Computed values

Within r²SCAN, a (100)-oriented surface of Ba₄Cu₂O₇ (P2₁/c, no. 14) (outermost layer Ba₂O₂, subsurface Cu₂O₃) is found to have an azimuthally averaged tensile surface stress of 1.8 N/m. Within r²SCAN, the (001) surface of YFe2Ge2 (I4/mmm) (ending in half a plane of Y over Ge) is found to have an azimuthally averaged tensile surface stress of 1.8 N/m. Within r²SCAN, a (112)-oriented surface of YWN₂ (Pnma, no. 62) (outermost layer N, subsurface N and YW) is found to have an azimuthally averaged tensile surface stress of 1.3 N/m. A (100)-oriented surface of La₃Ni₃Zn (Cmcm, no. 63) (outermost layer La₃Ni₃Zn, subsurface La₃Ni₃Zn) was studied in r²SCAN, where its azimuthally averaged tensile surface stress equals 1.1 N/m.